First-principles data

Formula	Symmetry	Case	Theory	IP [eV]
N12 Si8 Ti1(10-1) slab	P21/m, monoclinic	-	r²SCAN	4.7
Al3 F11(001) slab	I41/amd, tetragonal	-	r²SCAN	10.2
Nb1 O4 Rb3(110) slab	P213, cubic	-	r²SCAN	5.2
N2 Na1 Ta1(10-14) slab	R-3m, rhombohedral	-	r²SCAN+rVV10	4.3
Bi1 Ga1 O6 Te1(0001) slab	P312, trigonal	-	r²SCAN	5.5
Ru1 S1 Se1(100) slab	P213, cubic	-	r²SCAN	5.2
yttrium oxytelluride(001) slab	I4/mmm, tetragonal	-	r²SCAN+rVV10	6.2
La1 Li2 N3 Si1(11-1) slab	C2/m, monoclinic	-	r²SCAN	2.2
Hf4 K1 N9 Ta2(001) slab	C2/m, monoclinic	-	r²SCAN	3.4
Cu1 S3 V1(100) slab	C2221, orthorhombic	-	r²SCAN	6.5
Ac3 Al1 O6(112) slab	P21/c, monoclinic	-	r²SCAN	4.8
Al1 Na1 S2(10-14) slab	R-3m, rhombohedral	-	r²SCAN	5.6
orthorhombic silver nitrate(100) slab	-	-	r²SCAN+rVV10	6.7
Ga1 In1 K2 S4(001) slab	C2/c, monoclinic	-	r²SCAN	5.7
Cd1 Cs2 Se2(010) slab	Ibam, orthorhombic	-	r²SCAN+rVV10	3.7
K2(NO2)(NO3)	Pmn21	(120) surface	r²SCAN	5.2